Calculated properties

ZB gallium arsenide, S–H defect pair (S_As–H_i), charge +1, spin 1/2, about C3v symmetry, nucleus: H with 1 S at 1.60 Å and 1 Ga at 1.76 Å, part of the defect, 1.6 Å from the atom with the most spin
functional: PBEsol on HSE06 geometries
remark: this charge is never the stable one
¹H isotropic hyperfine coupling constant: 179 MHz
electron–nuclear dipolar coupling A_dip of ¹H (A∥ = A_iso + 2A_dip): 14.6 MHz
Voronoi spin population of the atom: 0.218 electrons